Calculated properties

Within TASK on r²SCAN geometries, wurtzite CdS, space group P6₃mc (No. 186), doped with Cl at 1.39% of the S sites (2.8×10^20 cm^-3) (periodically repeated neutral impurity, at the pure host's r2SCAN+rVV10 lattice constants, SOC not included) (remark: not checked against measurements) is found to have an electron–dopant scattering potential (rms matrix element × cell volume) for states 0.31 Å⁻¹ apart and 0.46 eV from the band edge of 180 eV Å³. Within r2SCAN meta-GGA, interstitial O in amorphous In-Ga-Zn oxide (In:Ga:Zn = 2:1:3) (at a site where it rests at charge 0 as a peroxide ion, with O bonded to Zn at 2.01 Å, Ga at 2.13 Å, Zn at 2.39 Å, and O bonded to Zn at 1.98 Å, Zn at 2.09 Å, In at 2.50 Å, Fermi level at the conduction band minimum, against ½O2) (remark: a learned potential made the glass; not checked against measurements, and a related check on crystals missed; one site in one model) is found to have a formation energy in charge state 0 of 0.41 eV. the reaction Ru(C6H6)(tmm)* → Ru(C6H6)* + tmm* on Ru(0001) precovered with 7.5 CO per nm² (1.59 nm² cell, tmm: trimethylenemethane) was studied in harmonic transition-state theory on rev-vdW-DF2 (remark: this method missed its lab check on clean surfaces' barriers; the path may rise further; only an estimate, as no saddle converged; may be too fast, as any rise to the separated fragments isn't counted), where its log10(k1/s⁻¹), forward step, T = 200 °C equals -31.6, its log10(k1/s⁻¹), forward step, T = 300 °C equals -24.0, its log10(k1/s⁻¹), forward step, T = 400 °C equals -18.7 and its log10 of the reactive uptake coefficient at 300 °C, excluding site blocking by the layer equals -25.0. Within dielectric-dependent r²SCAN hybrid on r²SCAN geometries, substitutional Pt on the Si site at a perfect screw dislocation in cubic Si (Fd3̄m) (Burgers vector 1/2⟨110⟩, line along ⟨110⟩, core structure: glide set, reconstructed with a double period, one defect per 15.4 Å of line) (remark: the same calculation in r2SCAN missed its lab check) is found to have an Eb to the dislocation (q = 0, Eb > 0 attractive) of 1.58 eV. Within r2SCAN meta-GGA, an O atom (bonded to 2 Ga and 2 Zn; to 1 Ga and 2 Zn without the defect; 3.80 Å from the defect) at an O vacancy with one H 2.5 Å away (charge -1; as H on metal; the missing O was bonded to 2 Ga and 2 Zn; the metals nearest to the vacant site are Zn at 1.6 Å, Ga at 2.1 Å, Ga at 2.2 Å, Zn at 2.4 Å and Ga at 3.6 Å) in amorphous Ga-Zn mixed oxide with a molar Ga-to-Zn ratio of 2:1 (remark: not checked against measurements; a learned potential made the glass; metals trap two of the electrons; without the cell's charged background, about 0.2 eV higher per unit of positive charge; with the core hole its sign may differ) is found to have an O 1s binding energy shift without final-state effects, relative to the O average in the defect-free film of -0.40 eV and an O 1s binding energy shift in the initial-state approximation, relative to the same atom without the defect of 0.71 eV. Within r2SCAN meta-GGA, an O atom (bonded to 4 Zn; 3.26 Å from the defect) at an O vacancy (charge 0; the missing O was bonded to 2 In and 2 Zn; nearest metals In at 1.2 Å, Zn at 2.0 Å, In at 2.5 Å, Zn at 2.7 Å and Zn at 3.6 Å) in amorphous In-Zn mixed oxide with a molar In-to-Zn ratio of 1:5 (remark: not checked against measurements; a learned potential made the glass; with the core hole its sign may differ) is found to have an O 1s binding energy shift without final-state effects, relative to the O average in the defect-free film of 0.24 eV and an O 1s binding energy shift in the initial-state approximation, relative to the same atom without the defect of -0.07 eV. Within PBEsol ΔSCF on r²SCAN+rVV10 geometries, a C atom (in C2H6Al; bonded to 3 H and Al) of the adsorbed product of the step O-H* + AlMe3 → O-AlMe2* + CH4 on hydroxylated monoclinic HfO2(-111), with 2.3 terminal OH and 2.3 bridging OH per nm² (coverage 0.76 per nm²) (remark: its lab check passed, but had no case like this; the product may have lower forms) is found to have a C 1s core-level binding energy (CLBE, from the surface's pre-adsorption vacuum level, aligned to one measured peak) of 288.44 eV. the formation of SiH* and hfac* from SiHOC(CF₃)(CHC(CF₃)(O))* on the (100) facet of Ir (hfac: hexafluoroacetylacetonate) was studied in rev-vdW-DF2 (remark: this method missed its lab check), where its activation energy from the adsorbed reactant equals 0.40 eV. Within collision-limit rate theory on ωB97M-V//ωB97X-D3(BJ), the gas-phase ligand exchange InH2Cl + BH3 → InH3 + BH2Cl (remark: not checked against measurements; no saddle was found, and the real rate may be far lower) is found to have a base-10 logarithm of an upper bound on the probability of reaction per collision (100 °C, high-pressure limit) of -3.7, a base-10 logarithm of an upper bound on the probability of reaction per collision (200 °C, high-pressure limit) of -2.9, a base-10 logarithm of an upper bound on the probability of reaction per collision (300 °C, high-pressure limit) of -2.5 and a base-10 logarithm of an upper bound on the probability of reaction per collision (400 °C, high-pressure limit) of -2.2. Within r2SCAN meta-GGA, Zr diffusion by exchange with a vacancy in hexagonal Re (P6₃/mmc) (substitutional on the Re site, paired with V_Re) is found to have a QTAIM (Bader) net atomic charge of Zr at the saddle point of 1.49 e, a local magnetic moment on Zr in the transition state of 0 μ_B, a relaxation volume ΔV_rel at the transition state of 3.2 Å^3 and a d_min(Zr-Re) at the TS of 2.72 Å. Within PBEsol on r²SCAN+rVV10 geometries, an isolated slab with 6 metal-atom layers built from bulk ferroelectric Pca21 Hf₀.₅Zr₀.₅O₂ in the (111) orientation (polar axis c, Hf and Zr in alternate planes, with 1 × (OH⁻ added on the positive face and H⁺ added on the negative face), doped with 1 Ge for Hf per 45 Å² cell, dopants in the outermost cation layer at the polarization's positive face) (remark: not checked against measurements; sensitive to the arrangement of H) is found to have a doping-induced shift of the vacuum level at the positive polar face relative to that at the negative polar face of 1.06 eV. An In atom (neighbours O at 2.15, 2.19, 2.19, 2.24 and 2.38 Å; H at 1.85 Å; nearest metal Ga at 3.10 Å; 1.85 Å from the defect) at an O vacancy holding one H (charge -1; as H on metal; the missing O was bonded to 1 In and 2 Zn; nearest metals Zn at 1.6 Å, Zn at 1.8 Å, In at 1.8 Å, Zn at 2.8 Å and In at 2.9 Å) in amorphous In-Ga-Zn-O (In:Ga:Zn = 1:1:4) was studied in HSE06 ΔSCF on r²SCAN geometries (remark: not checked against measurements; a learned potential made the glass; metals trap two of the electrons, and in HSE06 such forms are almost never as stable as charge +1; without the cell's charged background, about 0.2 eV higher per unit of positive charge), where its In 3d binding energy relative to the average for indium in the defect-free film equals -0.13 eV.